Computed values

dissociation step *CH$_{3}$NCH → *CH$_{3}$N + *CH on the (110) facet of Mo | RPBE//rev-vdW-DF2 (remark: not checked against measurements) | reaction energy (each species adsorbed separately) -1.05 eV
H abstraction from adsorbed cyclopentadiene by the Ru(0001) surface to form Cp(ads) and H(ads) | r²SCAN+rVV10//rev-vdW-DF2 (remark: not checked against measurements) | reaction energy (each species adsorbed separately) -0.73 eV
reaction IrCp(CO)2* → Ir(cyclo[CCHCHCHCH])(CO)2* + H* on Ir(211) | optB88-vdW//rev-vdW-DF2 (remark: this method puts whole depositions too far uphill; a pose with a barely broken bond is lower) | reaction energy (each species adsorbed separately) -0.65 eV
surface reaction Al(CH3CH(CH2)CH3)3(ads) + RhCl(PF3)2(ads) → Al(CH3CH(CH2)CH3)3Cl(ads) + Rh(PF3)2(ads) on Al/Rh-terminated RhAl(110) | optB88-vdW//rev-vdW-DF2 (remark: this method puts whole depositions too far uphill) | reaction energy (each species adsorbed separately) -0.61 eV
cyclo[CH$_{2}$CH$_{2}$CH$_{2}$CH$_{2}$CH$_{2}$CH$_{2}$]* → cyclo[CH$_{2}$CH$_{2}$CH$_{2}$CH$_{2}$CH$_{2}$CH]* + H* on Cu(111) | RPBE//rev-vdW-DF2 (remark: not checked against measurements) | reaction energy (each species adsorbed separately) 1.33 eV
hydroxylated m-HfO$_{2}$($\bar{1}$11) (2.3 terminal OH nm⁻², 2.3 bridging OH nm⁻²), reaction O-H* + O-Hf(MeCp)2(OMe)* → (O)2Hf(MeCp)2* + MeOH (later ligand exchange; following O-H* + Hf(MeCp)2Me(OMe) → O-Hf(MeCp)2(OMe)* + CH4; the grafted Hf is bonded to one O of the surface), lateral cell area of 1.31 nm² | HSE06-D3(BJ)//r²SCAN+rVV10 (remark: not checked against measurements; other bonds change too) | reaction energy (to the separated products) 1.91 eV | reaction energy (to the adsorbed products, before desorption) 1.34 eV | desorption energy of the gaseous product 0.57 eV
amorphous SiO$_{2}$ film surface with an areal OH density of 4.1/nm², reaction C2H3O2* + H2O → AcOH + OH* at a full inhibitor layer of acetic acid (bound by AcOH + OH* → C2H3O2* + H2O; 3.4 per nm²), slab cell with a surface area of 1.45 nm² | HSE06-D3(BJ)//r²SCAN+rVV10 (remark: r2SCAN+rVV10 missed its lab check on layers' densities and losses; one patch of a glass that a learned potential made; the slab has a lower form) | reaction energy (from the separated reactants to the adsorbed products) -0.50 eV | reaction energy (from the separated reactants to the separated products) 0.15 eV | desorption energy of the gaseous product 0.65 eV
the reaction W(N(CH3)2)2* + H* → W(N(CH3)2)* + HN(CH3)2* on W(110) | optB88-vdW//rev-vdW-DF2 (remark: this method puts whole depositions too far uphill) | reaction energy (each species adsorbed separately) 1.58 eV